{"formula": "anatase TiO₂ supercell of 16 formula units with 1 Zn and 2 Ta substituting for Ti", "case": "lowest arrangement found, stress-free, space group P-4m2", "xc": "r2SCAN+rVV10", "remark": "not checked against measurements", "shortest cell length [Å]": 3.788, "second-largest lattice parameter [Å]": 3.788, "maximum lattice parameter [Å]": 9.675, "V/f.u. [Å3]": 34.71, "maximum atomic offset with respect to the ideal structure [Å]": 0.22}